Computed values

InTa2 in I4/mmm | PBEsol+SOC | average DOS within approximately ±0.2 eV of the Fermi level: 0.762 states/eV per atom | mean magnitude of the group velocity on the Fermi surface: 3.594 10⁵ m/s
Cu2Co2MoZr3 in P4mm, on the lattice of Ti3MoCo2Cu2 | PBEsol+SOC | average DOS within approximately ±0.2 eV of the Fermi level: 0.605 states/eV per atom
WTa2S2Se4 in P3m1 | vdW-DF2 | average DOS within approximately ±0.2 eV of the Fermi level: 0.608 states/eV per atom
In5Cu2Ag in Cm | rMS-RPBEl (remark: doubtful: the k-mesh, or the interpolation on it, may be too coarse) | average DOS within approximately ±0.2 eV of the Fermi level: 0.327 states/eV per atom